DFT results

alpha-Al2O3 [R-3c], defect pair of a carbon substitutional on oxygen and a vacancy on the oxygen sublattice, charge +1, spin 1/2, about C1 symmetry, nucleus: Al with 5 O at 1.88 to 2.02 Å and 1 C at 1.99 Å, 1.99 Å from the atom with the most spin by DD-PBE0 on HSE06 geometries -> ²⁷Al quadrupolar coupling constant -7.00 MHz, atomic spin population (Voronoi partitioning) 0.032 electrons
wurtzite AlN [P63mc], N on Al's site, charge -3, spin 1/2, about C1 symmetry, nucleus: Al with 4 N at 1.81 to 1.90 Å, 2.33 Å from the atom with the most spin by DD-PBE0 on HSE06 geometries -> ²⁷Al quadrupolar coupling constant -7.31 MHz, atomic spin population (Voronoi partitioning) 0.006 electrons